Simulation summary

r²SCAN run on monoclinic La4YSi2O12 in No. 8 finished: mean interatomic distance between yttrium and its 6 nearest neighbouring atoms = 2.322 Å, mean interatomic distance between lanthanum and its 6 nearest neighbouring atoms = 2.438 Å
r²SCAN run on triclinic La2YTl3S3TeSe2 in No. 1 finished: mean interatomic distance between yttrium and its 6 nearest neighbouring atoms = 2.875 Å
HSE06 run on orthorhombic LaY3Se6 in No. 43 finished: mean interatomic distance between yttrium and its 6 nearest neighbouring atoms = 2.879 Å
r²SCAN run on monoclinic LaY4Si2O12 in No. 12 finished: mean interatomic distance between yttrium and its 6 nearest neighbouring atoms = 2.299 Å, mean interatomic distance between lanthanum and its 6 nearest neighbouring atoms = 2.406 Å